Computed values

formula & space group & case & theory & remark & heat of formation [eV atom⁻¹] \\
\hline
GeHfS$_2$Te$_2$ & P-3m1, No. 164 & - & LDA & doubtful: it includes the strain energy of another functional's geometry & -0.5 \\
Ca2AlGaN2 & P4mm & - & LDA & - & -1.0 \\
Mg$_3$VNi$_4$ & R-3m, No. 166 & - & r²SCAN & - & -0.1 \\
Cd$_2$Hg$_2$SeTe$_3$ & R-3m, No. 166 & - & BEEF-vdW & doubtful: it includes the strain energy of another functional's geometry & -0.1 \\
CdZn$_4$O$_5$ & Immm, No. 71 & - & MACE-MPA-0 (machine-learned potential) & - & -1.3 \\
PtNb$_2$S$_6$ & P-1, No. 2 & ordered variant in P-1 & PET-OMAD-S (machine-learned potential) & doubtful: it includes the strain energy of another functional's geometry & -0.8 \\
Fe$_2$Pt$_3$Co$_7$ & C2/m, No. 12 & - & SOGGA & doubtful: it includes the strain energy of another functional's geometry & 0.0 \\
Cr$_3$Al$_2$C$_2$ & Cmmm, No. 65 & - & PBEsol & not the ground state & 0.2 \\
Cd$_2$Zn$_3$Se$_3$Te$_2$ & Cm, No. 8 & - & HSE06 & - & -0.7 \\
Y$_2$TaAs$_3$O & Immm, No. 71 & - & LDA & doubtful: it includes the strain energy of another functional's geometry & -1.4 \\
Cd$_3$Zn$_3$SeTe$_5$ & P2/m, No. 10 & - & PBEsol & - & -0.2 \\
WPt$_5$ & P-62m, No. 189 & - & SCAN & doubtful: it includes the strain energy of another functional's geometry & -0.2 \\
BaCaAl$_2$Bi$_4$ & Imma, No. 74 & - & PBEsol & - & -0.4 \\
Rb$_2$SiH$_6$ & Fm-3m, No. 225 & - & r²SCAN+D3(BJ) & - & -0.3 \\
RbCu$_4$Bi$_3$ & P4/mmm, No. 123 & - & r²SCAN & - & 0.1 \\
PdAu$_4$Ag & F-43m, No. 216 & - & HSE06 & doubtful: it includes the strain energy of another functional's geometry & 0.1 \\
Na$_2$CdSnCl$_6$ & R3, No. 146 & - & HSE06 & doubtful: it includes the strain energy of another functional's geometry & -1.4 \\
RuCo$_3$Si$_8$ & Cmmm, No. 65 & - & LDA & doubtful: it includes the strain energy of another functional's geometry & -0.5 \\
Ga$_3$Al$_2$P$_2$Sb$_3$ & I-4m2, No. 119 & - & SevenNet-l3i5 (machine-learned potential) & - & -0.3 \\
TaNiGe & P4/nmm, No. 129 & - & SevenNet-0 (machine-learned potential) & - & -0.5 \\
SrAgAl & P-62m & - & PET-MAD-S 1.6 (machine-learned potential) & - & -0.3 \\
Co$_4$PtNi$_3$ & C2/m, No. 12 & - & mBEEF & doubtful: it includes the strain energy of another functional's geometry & 0.0 \\
CsPbCO$_3$F & P-6m2, No. 187 & - & LAK & doubtful: it includes the strain energy of another functional's geometry & -2.0 \\
Mo$_5$Al$_2$C$_2$N & R-3m, No. 166 & - & OFR2 & doubtful: it includes the strain energy of another functional's geometry & -0.2 \\